Compound, Space group, Functional, Remark, Result
double perovskite Sr2MnUO6, -, r2SCAN+U, -, Pugh ratio (K/G) 2.40; longitudinal wave velocity 5.31 km s⁻¹; shear-wave speed c_s 2.75 km s⁻¹; Debye-averaged speed of sound 3.08 km s⁻¹; Debye temperature 378 K; minimum lattice thermal conductivity 1.0 W/(m K)
Na2HgTe2, Ibam, r2SCAN+rVV10, -, energy offset between the first and second valence bands 0.08 eV
Sr4AuBi2, R-3m, r2SCAN+rVV10, -, bulk modulus K 33 GPa
Bi3O2(AsO4)2, P-1, r2SCAN, -, calculated VBM–CBM gap 1.07 eV
La4AsSe3, Pm-3m, r2SCAN+rVV10, "metallic, and in good metals electrons carry most of the heat", Pugh ratio (K/G) 1.87; longitudinal wave velocity 4.52 km s⁻¹; shear-wave speed c_s 2.52 km s⁻¹; Debye-averaged speed of sound 2.81 km s⁻¹; Debye temperature 274 K; minimum lattice thermal conductivity 0.57 W/(m K)
Fe2Rh4ZnAl, P4/mmm, r2SCAN, -, Fe-3d N(E_F) per eV per Fe atom 0.059; Rh-4d N(E_F) per eV per Rh atom 0.084; Zn-3d N(E_F) per eV per Zn atom 0.006; Al-3p N(E_F) per eV per Al atom 0.092
HfCoIn, P-62m, r2SCAN, -, magnitude of C_Q(In) 138 MHz; highest pure quadrupole resonance frequency of indium 22.8 MHz
C8H11Cl2NPtSe, P-1, r2SCAN+rVV10, -, calculated spin-orbit-corrected direct band-gap energy 2.59 eV